lead magnesium selenide (PbMgSe2) in R-3m, no. 166 was studied in r2SCAN+rVV10, where its bulk modulus equals 60 GPa.

TiW8 in I4/mmm was studied in DFT-r2SCAN, where its formation energy equals -0.06 eV per atom.

Within DFT-r2SCAN, Hg7MoAs7P6 in R3, no. 146 is found to have a volume of 25.9 Å³ per atom.

Within DFT-r2SCAN, FeIrAl2 in Fm-3m is found to have a magnetic moment of 0.03 μB per atom.

Pr6Dy9H4O15F11 in Cm was studied in DFT-r2SCAN, where its formation energy equals -3.68 eV per atom.

Within DFT-r2SCAN, PtGa5Al3O14 in P1 is found to have a formation energy of -2.26 eV per atom.

Within DFT-r2SCAN, the (010) surface of tantalum tungsten nitride (TaW3N6) in Pmn2_1, no. 31 is found to have a work function of 7.29 eV.

Within DFT-PBEsol, RuSn4Te2 in P-3m1 is found to have a bulk modulus of 49 GPa.

Within r2SCAN+U+rVV10, TiP2O7 in R3, no. 146 is found to have a formation energy of -2.70 eV per atom.

calcium lanthanum nickel oxide (Ca2La2NiO7) in C2, no. 5 was studied in DFT-r2SCAN, where its magnetic moment equals 0.00 μB per atom.

Within DFT-r2SCAN, aluminum hafnium nitride (AlHf4N3) in P6_3/mmc, no. 194 is found to have a density of 11.94 g/cm³, a cohesive energy of 6.97 eV/atom and a states at Fermi level of 0.231 per eV per atom.

Within r2SCAN+rVV10, rhodium titanium telluride (RhTi4Te10) in C2/m, no. 12 is found to have a volume of 27.2 Å³ per atom.

Si2Se3S in I212121 was studied in r2SCAN+rVV10, where its density equals 3.74 g/cm³, its energy above competing phases equals 28 meV/atom and its cohesive energy equals 4.00 eV/atom.

Within r2SCAN+rVV10, scandium indium sulfide (Sc7In3S12) in P-1, no. 2 is found to have a magnetic moment of 0.00 μB per atom.

Cd6Te5S in P31m, no. 157 was studied in r2SCAN+rVV10, where its volume equals 32.8 Å³ per atom.

lithium magnesium niobium oxide (Li3Mg2NbO6) in Fddd, no. 70 was studied in DFT-HSE06, where its formation energy equals -2.58 eV per atom.

Within DFT-r2SCAN, the Ir-Ga-Sn compound Ir2Ga2Sn in P-4c2, no. 116 is found to have a magnetic moment of 0.00 μB per atom.

Within r2SCAN+rVV10, cesium potassium indium fluoride (CsKIn2F6) in Cm, no. 8 is found to have a magnetic moment of 0.00 μB per atom.

N8H32TcO32I7 in P-4, no. 81 was studied in HSE06+D3, where its density equals 3.08 g/cm³.

copper chromium titanium sulfide (CuCrTi2S6) in P312, no. 149 was studied in DFT-r2SCAN, where its volume equals 17.7 Å³ per atom.

HgZr4N3 in R3m was studied in DFT-r2SCAN, where its bulk modulus equals 188 GPa.

the Mn-Fe-Sn compound MnFe2Sn3 in Cmmm, no. 65 was studied in DFT-r2SCAN, where its formation energy equals 0.02 eV per atom.

Within DFT-r2SCAN, HfS2 in P-3m1 is found to have a volume of 23.6 Å³ per atom.

Er2OS2 in P2_1/c, no. 14 was studied in DFT-HSE06 (remark: 4f levels left out), where its calculated least direct gap equals 3.72 eV.

Li3Zn2FeO6 in C2/m was studied in r2SCAN+U, where its density equals 4.69 g/cm³ and its energy above competing phases equals 43 meV/atom.

Within DFT-r2SCAN, actinium gallium nitride (AcGaN2) in P4/nmm, no. 129 is found to have a formation energy of -0.89 eV per atom.

Within DFT-r2SCAN, zirconium manganese antimonide (Zr2MnSb3) in P-4m2, no. 115 is found to have a volume of 23.0 Å³ per atom.

the Ta-Fe-Os-Al compound Ta2FeOsAl2 in Cmcm, no. 63 was studied in DFT-r2SCAN, where its mean energy of a set of vacancies equals 2.54 eV.

Measurements on Y2O3 (cubic, Ia-3) find a band gap of 5.6 eV. Within DFT-HSE06, A-type Y2O3 in P-3m1, no. 164 is found to have a calculated band gap of 5.75 eV.

barium tantalum oxide (Ba2Ta15O32) in R-3, no. 148 was studied in r2SCANh, where its density equals 9.34 g/cm³.

Within DFT-r2SCAN, magnesium cadmium oxide (MgCdO2) in Pna2_1, no. 33 is found to have a density of 5.07 g/cm³, an energy above competing phases of 92 meV/atom and a cohesive energy of 4.13 eV/atom.

Within DFT-r2SCAN, the (10-11) surface of ruthenium boride (Ru2B) in P6_3/mmc, no. 194 is found to have a work function of 5.00 eV.